Calculations on HfZrN2 (P4/mmm) with GGA-PBEsol yield a transverse speed of sound in a polycrystal of 3.955 km/s and an elastic Debye temperature of 577.5 K.